DFT results

## A15 Nb3Rh
mBEEF results
density of states N(E) averaged over approximately EF ± 0.2 eV: 0.654 states/eV per atom

## Ca2CuO3 (Immm, orthorhombic)
PBEsol+SOC results
density of states N(E) averaged over approximately EF ± 0.2 eV: 0.119 states/eV per atom

## D022 NbAl3 (I4/mmm, tetragonal)
DFT-HSE06 results
density of states N(E) averaged over approximately EF ± 0.2 eV: 0.072 states/eV per atom

## BaCd5 (P6/mmm, hexagonal), keeping the BaAg5 lattice
DFT-PBEsol results
remark: doubtful
density of states N(E) averaged over approximately EF ± 0.2 eV: 0.359 states/eV per atom